First-principles data

Q: What does RPBE//rev-vdW-DF2 give for the reaction Ru(hfac)2(CO)2* → Ru(hfac)(CO)2* + hfac* on Ru(0001) precovered with 15.7 Zn per nm² (1.59 nm² cell, hfac: hexafluoroacetylacetonate) (remark: the clean surface was searched harder than the layer; DFT didn't follow the whole path; it binds differently on the clean surface; the clean surface's value is doubtful)?
A: The change in apparent activation energy relative to the clean surface, both measured from the gas phase is 1.25 eV.